Computed values

| formula | space group | case | method | computed E_g (direct) [eV] |
|---|---|---|---|---|
| germanium carbide (GeC) | R3̄m | +2% uniaxial strain along [1-100] | PBEsol | 1.334 |